| crystal | space group | method | remark | result |
|---|---|---|---|---|
| trigonal LaO6RuTi | P312, trigonal | DFT-r2SCAN | - | shear modulus G 53 GPa; Young's modulus E 143 GPa |
| monoclinic Mn6NbW | Cm, monoclinic | DFT-r2SCAN | the magnetic order is undecided | total magnetic moment per atom 0.07 Bohr magnetons per atom |
| MoBr3 | Fddd | r2SCAN+U+rVV10 | - | maximum altermagnetic spin splitting 0.23 eV; mean altermagnetic band splitting 0.041 eV; energy of the lowest non-altermagnetic order relative to the lowest altermagnetic order 1.2 meV per magnetic atom |
| CuFeCrO3 | Cmcm | r2SCAN+U | - | mass density 6.12 g cm⁻³; energy relative to the most stable decomposition products 329 meV per atom; electronic DOS g(E_F) 0.18 per eV per atom |